1. interstitial H near the interface of Al2O3 on In0.5Ga0.5As(110), 0.2 Å into the amorphous Al2O3 from interface 2, the lower (110) face of In0.5Ga0.5As against Al2O3, bonded to 1 As at charge +1, bonded to 1 Al + 1 Ga at charge -1: r²SCAN (remark: one site in one model; shallow levels aren't counted) stable charge state for EF from EV to EC in In0.5Ga0.5As 1 e